Compound & Symmetry & Method & κ_L (Slack, 300 K) [W/(m·K)] \\
\hline
BeSiBiP & Cc & Slack's formula on r2SCAN's elastic constants & 14.8 \\